Simulation summary

monoclinic ZrO2, Tc_{Zr}, net spin 2 μB at charge -3 and 1 μB at charge -4, in a metastable form at charge -3 by DFT (r2SCAN) (remark: one charge is never the lowest (negative U); such energies were too low in their lab check) -> vertical photoionization energy (electron release from charge -4) 1.59 eV
Si, Pt_{Si}-Li_{i} pair, net spin 1 μB at charge 0 and 2 μB at charge -1 by DFT (r2SCAN) (remark: the spin is unsure; such energies were too low in their lab check) -> vertical photoionization energy (electron release from charge -1) 0.16 eV, vertical emission energy if radiative (hole capture at charge -1) 0.62 eV
GaAs, Be_{Ga}-V_{As} pair, net spin 1 μB at charge -1 and 0 μB at charge -2 by hybrid DFT (HSE06) (remark: one charge is never the lowest (negative U); the pair isn't bound at some charges; such energies were too low in their lab check) -> vertical photoionization energy (electron release from charge -2) 0.64 eV, vertical emission energy if radiative (hole capture at charge -2) 0.71 eV
monoclinic HfO2 (P21/c), vacancy of O next to interstitial H, on the O site with 3 Hf neighbours at a mean 2.08 Å, net spin 1 μB at charge 0 and 0 μB at charge -1, in a metastable form at charge -1 by DFT (r2SCAN) (remark: one charge is never the lowest (negative U); such energies were too low in their lab check) -> vertical photoionization energy (electron release from charge -1) 1.73 eV
ordered Hf0.5Zr0.5O2 (Pc), Ta_{Hf}-H_{i} pair, net spin 1 μB at charge +1 and 0 μB at charge 0, in a metastable form at charge +1 by hybrid DFT (HSE06) (remark: one charge is never the lowest (negative U); a lower electronic state was found; such energies were too low in their lab check) -> vertical photoionization energy (electron release from charge 0) 5.00 eV
bixbyite In2O3, Ir_{In}, on the In site with 6 O neighbours at a mean 2.18 Å, net spin 3 μB at charge +3 and 2 μB at charge +2 by DFT (r2SCAN) (remark: one charge would lose its carrier to a band; the host also self-traps holes; such energies were too low in their lab check) -> vertical photoionization energy (hole release from charge +3) 0.51 eV
beta-Ga2O3 (C2/m), S on O's site next to a vacancy of Ga, on the Ga site with 4 O neighbours at a mean 1.84 Å and the O site with 3 Ga neighbours at a mean 1.91 Å, net spin 1 μB at charge -2 and 0 μB at charge -3 by DFT (r2SCAN) (remark: one charge is never the lowest (negative U); such energies were too low in their lab check) -> vertical photoionization energy (electron release from charge -3) 1.73 eV